Compound, Symmetry, System, Functional, Remark, Result
Ti2AlC, P63/mmc, "MAX phase, [0001] uniaxial tension, transverse stresses relaxed", RPBE, -, true tensile stress (at 1% tensile strain) 2.39 GPa; true tensile stress (at 2.5% tensile strain) 5.79 GPa; true tensile stress (at 5% tensile strain) 10.8 GPa; true tensile stress (at 7.5% tensile strain) 14.9 GPa; true tensile stress (at 10% tensile strain) 18.1 GPa; true tensile stress (at 12.5% tensile strain) 20.4 GPa
Mo, Im-3m, "ordered substitutional alloy with Fe occupying 1/16 of the Mo sites, Mo15Fe cell in Pm-3m, no net charge, uniaxial-stress tension in [100], other stress components zero", PBEsol, -, true tensile stress (at 12% tensile strain) 26.6 GPa; true tensile stress (at 12.5% tensile strain) 26.5 GPa; true tensile stress (at 13.1% tensile strain) 25.9 GPa; true tensile stress (at 13.8% tensile strain) 25.2 GPa; true tensile stress (at 15% tensile strain) 23.5 GPa
HfSi2, Cmcm, "C49 phase (c < a < b setting), uniaxial tension along [001], lateral stresses relaxed", PBEsol, past the first instability in r2SCAN, true tensile stress (at 12.5% tensile strain) 19.0 GPa; true tensile stress (at 15% tensile strain) 21.7 GPa; true tensile stress (at 17.5% tensile strain) 23.9 GPa; true tensile stress (at 20% tensile strain) 25.1 GPa; true tensile stress (at 21.2% tensile strain) 25.2 GPa; true tensile stress (at 21.9% tensile strain) 25.0 GPa
Ru, P63/mmc, "ordered substitutional alloy with Ir occupying 1/16 of the Ru sites, Ru15Ir (P-6m2), uncharged cell, stretched in the [0001] direction with all other strains free to relax", RPBE, -, true tensile stress (at 10.4% tensile strain) 38.6 GPa; true tensile stress (at 11.2% tensile strain) 39.1 GPa; true tensile stress (at 12.5% tensile strain) 39.0 GPa; true tensile stress (at 15% tensile strain) 37.7 GPa
Cu, Fm-3m, "ordered substitutional alloy with La occupying 1/16 of the Cu sites, Cu15La (neutral, Im-3m), loaded in tension along [110] with the transverse and shear stresses relaxed", r2SCAN, "so low a stress is rough, and there may be a later peak", true tensile stress (at 6.2% tensile strain) 1.37 GPa; true tensile stress (at 7.5% tensile strain) 1.19 GPa
Ni3Al, Pm-3m, "ordered fcc (L1_2), tensile axis ∥ [111], σ_ij = 0 except for the axial component", RPBE, past the first instability in PBEsol, true tensile stress (at 27.5% tensile strain) 29.5 GPa; true tensile stress (at 30% tensile strain) 28.9 GPa
InP, F-43m, "ordered substitutional alloy with Al occupying 1/8 of the In sites, In7AlP8 (F-43m), uncharged cell, stretched in the [111] direction with all other strains free to relax", RPBE, -, true tensile stress (at 1% tensile strain) 1.00 GPa; true tensile stress (at 2.5% tensile strain) 2.47 GPa; true tensile stress (at 5% tensile strain) 4.77 GPa; true tensile stress (at 7.5% tensile strain) 6.79 GPa; true tensile stress (at 10% tensile strain) 8.39 GPa; true tensile stress (at 12.5% tensile strain) 9.46 GPa
Co, Fm-3m, "stretched along [111], otherwise unconstrained", r2SCAN, past the first instability in PBEsol, true tensile stress (at 12.5% tensile strain) 33.9 GPa; true tensile stress (at 15% tensile strain) 36.3 GPa; true tensile stress (at 17.5% tensile strain) 35.7 GPa; true tensile stress (at 20% tensile strain) 35.5 GPa
W, Im-3m, "ordered substitutional alloy with Si occupying 1/16 of the W sites, W15Si cell in Pm-3m, no net charge, uniaxial-stress tension in [100], other stress components zero", PBEsol, -, true tensile stress (at 1% tensile strain) 3.56 GPa; true tensile stress (at 2.5% tensile strain) 8.57 GPa; true tensile stress (at 5% tensile strain) 15.5 GPa; true tensile stress (at 7.5% tensile strain) 20.6 GPa; true tensile stress (at 10% tensile strain) 23.3 GPa; true tensile stress (at 12.5% tensile strain) 24.6 GPa
BAs, F-43m, "uniaxial strain ε_zz, z ⊥ (110), ε_xx = ε_yy = ε_xy = 0", RPBE, -, true tensile stress (at 18% tensile strain) 28.4 GPa; true tensile stress (at 21% tensile strain) 29.5 GPa; true tensile stress (at 24% tensile strain) 29.7 GPa; true tensile stress (at 27% tensile strain) 29.3 GPa; true tensile stress (at 30% tensile strain) 28.3 GPa